Simulation summary

Q: What does DFT-r2SCAN give for C on the N site (site 2 of 3) in trigonal Al₅GaN₆ (space group No. 157) (1/18 substitution)?
A: The lattice constant a is 5.410 Å, the lattice constant c is 5.050 Å, the mean distance from the doped site to its 4 nearest neighbours is 1.961 Å and the change in volume per atom is 1.018 %.

Q: What does DFT-PBEsol give for a (110) slab of tetragonal LiInO (space group No. 123) (10.4 Å thick layer)?
A: The work function is 3.99 eV.

Task: estimate the PBEsol+D3(BJ) result for a (100) slab of orthorhombic Cd₂SeTe (space group No. 31) (6.7 Å thick layer).
Answer: surface energy 0.51 J/m²

Task: estimate the DFT-PBE result for orthorhombic Ni₂GeSi (space group No. 31) (remark: doubtful: it includes the strain energy of another functional's geometry).
Answer: formation energy -0.39 eV per atom

Task: estimate the DFT-PBE result for a (010) slab of monoclinic AlGaN₂ (space group No. 8) (7.9 Å thick layer).
Answer: mean distance to the nearest neighbour 1.873 Å, distance between the film's outermost nuclei 6.439 Å and shortest distance between two atoms 1.796 Å

Task: estimate the MACE-MPA-0 (machine-learned potential) result for the (010) surface of HfTiSiGe (space group Pm) (5.5 Å film).
Answer: surface energy 1.65 J/m²

Task: estimate the rev-vdW-DF2 result for WO2Cl2 (space group Pmc21).
Answer: lattice constant a 8.002 Å, lattice constant b 3.870 Å, lattice constant c 7.664 Å, density 4.012 g/cm³, mean distance to the nearest neighbour 1.997 Å and mean spacing of the layers 8.002 Å
In the lab, WO2Cl2 (phase not stated) shows a density of 4.67 g/cm³.

Task: estimate the r2SCAN+rVV10 result for a (100) slab of alpha-bismuth sesquioxide (10.8 Å thick layer) (remark: doubtful: it includes the strain energy of another functional's geometry).
Answer: surface energy 0.70 J/m²